DFT results

| Formula | Space group | System | expt. | Theory | Remark | Result |
|---|---|---|---|---|---|---|
| silver indium tin telluride AgInSnTe<sub>4</sub> | I-4 | - | - | DD-r²SCANH | - | calculated width of the largest electronic gap close to E<sub>F</sub> 1.430 eV; calculated E<sub>LUMO</sub> − E<sub>HOMO</sub> 1.430 eV |
| CsK<sub>4</sub>CuO<sub>2</sub>Se | P4/mmm | As<sub>O</sub>, 1 out of 8 | - | HSE06+SOC | doubtful | calculated width of the largest electronic gap close to E<sub>F</sub> 1.033 eV |
| chalcopyrite AgInS2 | I-42d | Pb substituting for In, 1 in 8 | undoped AgInS2 (chalcopyrite, I-42d): band gap = 1.87 eV (direct) | HSE06 | - | calculated width of the largest electronic gap close to E<sub>F</sub> 0.862 eV; calculated E<sub>LUMO</sub> − E<sub>HOMO</sub> 0.000 eV |
| potassium bismuth oxide KBiO<sub>3</sub> | Pn-3 | neutral V<sub>K</sub> (3-fold site), 60-atom host supercell | undoped KBiO3 (phase not stated): band gap = 2.04 eV | HISS | doubtful: the k-mesh, or the interpolation on it, may be too coarse | calculated width of the largest electronic gap close to E<sub>F</sub> 2.440 eV |
| MoS2Cl3 | P21/c | neutral Cl vacancy (site 2 of 3), 24-atom cell | - | CAM-B3LYP | - | calculated width of the largest electronic gap close to E<sub>F</sub> 4.829 eV; calculated E<sub>LUMO</sub> − E<sub>HOMO</sub> 4.829 eV; total spin magnetic moment of the cell 1 μB; maximum local spin moment 0.979 μB |
| Ag<sub>2</sub>TeS<sub>3</sub> | Cc | Se<sub>S</sub> (site 3 of 3), 16.7% Se doping | - | DD-RSH-CAM | doubtful: the step to a band edge, which was taken from another method's bands, may not hold here | calculated width of the largest electronic gap close to E<sub>F</sub> 2.721 eV; calculated E<sub>LUMO</sub> − E<sub>HOMO</sub> 2.721 eV |
| cesium magnesium zinc arsenide CsMg<sub>2</sub>Zn<sub>2</sub>As<sub>3</sub> | P-4m2 | neutral Ar<sub>i</sub>, 32-atom host supercell | - | MN15 | - | calculated width of the largest electronic gap close to E<sub>F</sub> 2.726 eV; calculated E<sub>LUMO</sub> − E<sub>HOMO</sub> 2.726 eV |
| K<sub>3</sub>H<sub>2</sub>GeNO<sub>3</sub> | P-1 | - | - | DD-RSH-CAM | - | calculated width of the largest electronic gap close to E<sub>F</sub> 7.404 eV; calculated E<sub>LUMO</sub> − E<sub>HOMO</sub> 7.404 eV |
| Ga6P5Sb | Cm | Cd substituting for Ga (site 1 of 4), 1 in 18 | - | LDA | - | calculated width of the largest electronic gap close to E<sub>F</sub> 0.454 eV; calculated E<sub>LUMO</sub> − E<sub>HOMO</sub> 0.000 eV |
| cesium calcium phosphide CsCaP | P4/nmm | neutral P<sub>i</sub>, 48-atom host supercell | - | DD-r²SCANH | doubtful | calculated width of the largest electronic gap close to E<sub>F</sub> 1.360 eV |
| rutile NiF2 | P42/mnm | In substituting for Ni, 1 in 8 | undoped NiF2 (P42/mnm): band gap = 9.0 eV | PBEsol | doubtful: the moment doesn't fit the electron count, so bands are partly filled on this k-mesh | calculated width of the largest electronic gap close to E<sub>F</sub> 0.802 eV; calculated E<sub>LUMO</sub> − E<sub>HOMO</sub> 0.000 eV |
| magnesium gold oxide MgAu<sub>2</sub>O<sub>4</sub> | C2/c | - | - | HSE06 | - | calculated width of the largest electronic gap close to E<sub>F</sub> 2.952 eV; calculated E<sub>LUMO</sub> − E<sub>HOMO</sub> 2.952 eV |
| calcium scandium gold selenide CaScAuSe<sub>3</sub> | P2<sub>1</sub>/m | - | - | HSE06 | - | calculated width of the largest electronic gap close to E<sub>F</sub> 0.519 eV; calculated E<sub>LUMO</sub> − E<sub>HOMO</sub> 0.519 eV |
| scheelite-type SrMoO4 | I41/a | Ag substituting for Sr, 1 in 4 | - | PBEsol | - | calculated width of the largest electronic gap close to E<sub>F</sub> 2.886 eV; calculated E<sub>LUMO</sub> − E<sub>HOMO</sub> 0.180 eV |
| Mg<sub>2</sub>Cd<sub>2</sub>S<sub>3</sub>Se | R3m | Hg<sub>Cd</sub> (next to 1 S and 3 Se), 1 out of 8 | - | LDA | - | calculated width of the largest electronic gap close to E<sub>F</sub> 0.816 eV; calculated E<sub>LUMO</sub> − E<sub>HOMO</sub> 0.816 eV |
| Cu<sub>3</sub>Ga<sub>3</sub>Se<sub>2</sub>Te<sub>4</sub> | C2 | - | - | HISS | - | calculated width of the largest electronic gap close to E<sub>F</sub> 1.778 eV; calculated E<sub>LUMO</sub> − E<sub>HOMO</sub> 1.778 eV |